First-principles data

r2SCAN ΔSCF on HSE06 geometries run on orthorhombic Hf0.5Zr0.5O2(100) on amorphous SiO2, O atom (bonded to 2 Si at 1.61 to 1.62 Å with an angle of 132°; 2.2 Å from the defect's centre; 5.7 Å into the amorphous SiO2 from the other interface) at an O vacancy (charge 0; 5.8 Å into the amorphous SiO2 from the interface) in a stack (remark: atoms' shifts narrowly missed their lab check; one small model of the interface; the alloy is an ordered stand-in) finished: core-level O 1s binding-energy shift (relative to the same atom without the defect) = -0.12 eV